AlB2PAs2 [Imm2], (100) surface, 8.8 Å film by HSE12s -> computed lowest direct band-gap energy E_dir 1.490 eV
ScNb2Si2 [P4/mbm] by DFT-HSE06 -> near-Fermi-level density of states (DOS, window half-width ≈ 0.4 eV) 0.336 states/eV per atom
ordered In0.75Al0.25As [Amm2, No. 38], substitutional Mg on the In site (site 1 of 2), 1 in 12 by DFT-r2SCAN -> cell length a 4.225 Å, b-axis lattice constant 8.478 Å, unit-cell parameter c 11.99 Å, average distance from the impurity site to the 4 nearest atoms 2.588 Å, relative change in volume per atom -0.514 %
TaSn2SSe5 [Cm], sheet, 2 layers by r2SCAN+D3(BJ)-ATM -> computed band gap 0.0 eV
VPt3S8 [P-3m1, No. 164], substitutional Ta on the Pt site (site 1 of 2), 1 in 9 by rVV10 -> near-Fermi-level density of states (DOS, window half-width ≈ 0.4 eV) 0.465 states/eV per atom, spin polarisation of the electronic states near the Fermi level 45.28 %, total spin magnetic moment of the cell 3.768 Bohr magnetons, maximum local spin moment 1.229 Bohr magnetons
Ru2Al3 [I4/mmm], (110) surface, 4.3 Å film by OFR2 -> near-Fermi-level density of states (DOS, window half-width ≈ 0.2 eV) 0.915 states/eV per atom
Cd3S2Te [P63mc, No. 186], (10-10) face, 7.4 Å film by DFT-HSE06 -> electron affinity 3.9 eV
TaW4Mo5 [P4/mmm] by DFT-PBEsol -> ΔH_f -0.1 eV/atom